Calculated properties

I-copper tungsten selenide
functional: GGA-PBE
density: 5.46 g/cm³
E_compound − E_competing phases: -24 meV per atom
cohesive energy (E_coh): 4.04 eV/atom

orthorhombic barium scandium actinium oxide (Ba2Sc4Ac2O11) [Pmmm]
functional: GGA-PBE
density: 6.34 g/cm³
cohesive energy (E_coh): 6.59 eV/atom

tetragonal Cl2 Cs2 I2 Sr1 [I4/mmm]
functional: r²SCAN+rVV10
density: 3.73 g/cm³
E_compound − E_competing phases: 22 meV per atom
cohesive energy (E_coh): 3.55 eV/atom

hexagonal thallium yttrium fluoride (TlYF6) [P-6m2]
functional: optB86b-vdW
density: 7.20 g/cm³
E_compound − E_competing phases: 76 meV per atom

tetragonal technetium aluminum silicide (Tc2AlSi) [P4mm]
functional: r²SCAN
density: 7.70 g/cm³
cohesive energy (E_coh): 5.62 eV/atom
DOS at EF: 0.411 per eV per atom

half-Heusler TiPtGe
functional: GGA-PBE
density: 9.76 g/cm³
E_compound − E_competing phases: -167 meV per atom
cohesive energy (E_coh): 5.72 eV/atom

ScMg5Au4 [P4/m]
functional: r²SCAN
density: 8.52 g/cm³
E_compound − E_competing phases: 45 meV per atom
cohesive energy (E_coh): 3.20 eV/atom
DOS at EF: 0.33 per eV per atom

SiH2Se [I-4]
functional: r²SCAN+D4
density: 2.35 g/cm³
E_compound − E_competing phases: 24 meV per atom

triclinic potassium neptunium molybdenum oxide (K3NpMo2O10) [P-1]
functional: r²SCAN
density: 4.15 g/cm³
E_compound − E_competing phases: -16 meV per atom
cohesive energy (E_coh): 5.43 eV/atom

monoclinic Ge1 In2 Li2 Se6 [Cc]
functional: r²SCAN+rVV10
density: 4.63 g/cm³
E_compound − E_competing phases: 6 meV per atom
cohesive energy (E_coh): 3.44 eV/atom
lab value: density = 4.642 g/cm³ (monoclinic, X-ray density)

HfNiB [Pnma]
functional: r²SCAN
density: 11.57 g/cm³
E_compound − E_competing phases: 151 meV per atom
cohesive energy (E_coh): 6.37 eV/atom
DOS at EF: 0.82 per eV per atom

orthorhombic cesium manganese scandium telluride (CsMnScTe3) [Cmcm]
functional: r²SCAN+rVV10
density: 5.03 g/cm³
E_compound − E_competing phases: 1 meV per atom
cohesive energy (E_coh): 3.88 eV/atom

hexagonal yttrium platinum boride (YPt2B) [P6222], no spin
functional: GGA-PBE
density: 12.33 g/cm³
cohesive energy (E_coh): 6.39 eV/atom
DOS at EF: 0.22 per eV per atom

hexagonal B1 Ba1 Fe1 O4 [P63]
functional: r²SCAN+U+rVV10
density: 4.80 g/cm³
E_compound − E_competing phases: 67 meV per atom

monoclinic lithium manganese fluoride (Li2Mn5F12) [C2/m]
functional: GGA-PBE
density: 3.42 g/cm³
E_compound − E_competing phases: 47 meV per atom
cohesive energy (E_coh): 4.34 eV/atom

cubic phosphorus(V) oxide [I213]
functional: GGA-PBE
density: 1.87 g/cm³
E_compound − E_competing phases: 16 meV per atom
cohesive energy (E_coh): 5.14 eV/atom
lab value: P2O5 (M (rhombohedral), R3c): density = 2.379 g/cm³ (78 K, gas volumetry); P4O10 (amorphous): cohesive energy = 1626.8 kcal/mol, or 5.0389 eV per atom (298 K, thermochemical)

tetragonal iridium monoboride [I41md]
functional: GGA-PBE
density: 15.70 g/cm³
E_compound − E_competing phases: 21 meV per atom
cohesive energy (E_coh): 6.99 eV/atom
DOS at EF: 0.40 per eV per atom

rhombohedral radium erbium oxide (Ra3Er4O9) [R-3]
functional: r²SCAN
density: 9.11 g/cm³

CaTaO2N [Pmc21]
functional: GGA-PBE
density: 7.07 g/cm³
E_compound − E_competing phases: 12 meV per atom
cohesive energy (E_coh): 6.71 eV/atom

tetragonal manganese trifluoride [I4/mcm]
functional: r²SCAN+U
density: 3.33 g/cm³
DOS at EF: 0.136 per eV per atom
lab value: MnF3 (triclinic, distorted rhombohedral, P-1): density = 3.66 g/cm³ (powder, X-ray diffraction)

tetragonal cesium tetrafluoroarsenate(III) [P-421m]
functional: r²SCAN
density: 3.66 g/cm³

hexagonal B4 N1 Ti1 Y2 [P63/mmc]
functional: r²SCAN
density: 5.23 g/cm³
E_compound − E_competing phases: 110 meV per atom
cohesive energy (E_coh): 6.34 eV/atom
DOS at EF: 0.25 per eV per atom

K2Ba(OH)2S·6H2O [P4mm]
functional: r²SCAN+rVV10
density: 2.54 g/cm³
E_compound − E_competing phases: 4 meV per atom
cohesive energy (E_coh): 3.72 eV/atom

monoclinic lead sulphide [P21/m]
functional: r²SCAN
density: 3.51 g/cm³
E_compound − E_competing phases: 127 meV per atom
cohesive energy (E_coh): 3.42 eV/atom
lab value: PbS (Fm-3m): cohesive energy = 574.2 kJ/mol (298 K); PbS (rock salt, Fm-3m): density = 7.6 g/cm³ (300 K)

La4Fe3O12 [P-1]
functional: r²SCAN+U
density: 6.42 g/cm³
E_compound − E_competing phases: 52 meV per atom

LiOCN [R3m]
functional: r²SCAN
density: 1.89 g/cm³
E_compound − E_competing phases: 104 meV per atom
cohesive energy (E_coh): 5.28 eV/atom

orthorhombic SrPtSn intermetallic [Pnma]
functional: r²SCAN
density: 9.11 g/cm³
E_compound − E_competing phases: -36 meV per atom
cohesive energy (E_coh): 4.51 eV/atom
DOS at EF: 0.39 per eV per atom

monoclinic lanthanum zinc iridium oxide (La2ZnIrO6) [P21/c]
functional: r²SCAN
density: 8.32 g/cm³
cohesive energy (E_coh): 5.83 eV/atom

cubic Ti6CoRh intermetallic [Pm-3]
functional: GGA-PBE
density: 6.06 g/cm³
E_compound − E_competing phases: 67 meV per atom
cohesive energy (E_coh): 5.58 eV/atom
DOS at EF: 1.58 per eV per atom

hexagonal titanium manganese tin arsenide (TiMn6Sn4As2) [P6/mmm]
functional: r²SCAN
density: 7.08 g/cm³
cohesive energy (E_coh): 3.46 eV/atom
DOS at EF: 0.488 per eV per atom

ReTcCl8 [Pc]
functional: r²SCAN+rVV10
density: 3.99 g/cm³
cohesive energy (E_coh): 3.45 eV/atom

trigonal O6 P2 Ti1 [P-31c]
functional: r²SCAN+rVV10
density: 2.98 g/cm³
E_compound − E_competing phases: 40 meV per atom
cohesive energy (E_coh): 5.85 eV/atom